Calculated properties

NiSn₂ [P1̄, No. 2] / r²SCAN / nickel electric field gradient (V_zz) -2.40 ×10²¹ V/m² / asymmetry parameter η of the Ni EFG tensor 0.13 / magnitude of the Ni quadrupole coupling constant 9.40 MHz / highest ν_NQR(Ni) 4.72 MHz
Cu₂PdAlSe₄ [I4̄2m, No. 121] / r²SCAN / density of states at the Fermi level 0.57 per eV per atom
BaNpTiO₆ [P3̄1c, No. 163] / r2SCAN+U / avg. Bader charge (Ba) 1.71 e / avg. Bader charge (Np) 2.81 e / avg. Bader charge (Ti) 2.36 e / avg. Bader charge (O) -1.14 e
ScAuZn₂ [Fm3̄m, No. 225] / r²SCAN / reflectivity at 450 nm 37 % / reflectivity at 550 nm 51 % / reflectivity at 633 nm 54 % / reflectivity at 650 nm 54 %
Na₂PbNpBr₈ [P2/m, No. 10] / HSE / calculated lowest direct bandgap 1.75 eV
Mn₄SiO₄(TeO₃)Cl₂ [P2₁/m, No. 11] / r2SCAN+U+rVV10 shifted to the HSE06 gap / zero-frequency electronic refractive index 1.91 / electronic contribution to the dielectric constant 3.64 / n(589 nm) 1.95 / long-wavelength Δn 0.075 / birefringence (λ = 589 nm) 0.086 / V_d 28
Li₂Pb₂NpO₆ [P3̄, No. 147] / r2SCAN+rVV10 / lead 6s occupation number per atom 1.7 / Pb 6s-band center vs. VBM (occupied states) -6.08 eV / lead 6p occupation number per atom 1.1 / Pb 6p-band center vs. VBM (occupied states) -2.86 eV / neptunium 6d occupation number per atom 1.7 / Np 6d-band center vs. VBM (occupied states) -3.61 eV
HoHO [F-43m] / r²SCAN / bulk modulus 142 GPa